First-principles data

- CH<sub>3</sub>N(CH<sub>3</sub>)CH<sub>2</sub>CN(CH)CH<sub>3</sub> adsorbate on the Al/Co-terminated CoAl(110) facet: rev-vdW-DF2 d<sub>min</sub>(C–Co), adsorbate C to surface Co 1.81 Å, d<sub>min</sub>(N–Al), adsorbate N to surface Al 2.22 Å, longest intra-adsorbate C-N bond length 1.49 Å, C–C bond distance in the adsorbate 1.52 Å
- dicobalt hexacarbonyl tert-butylacetylene adsorbed on bare Co(0001), associative (non-dissociative) adsorption at 0.68 nm⁻²: vdW-DF2 d<sub>min</sub>(C_ads-Co_surf) 1.87 Å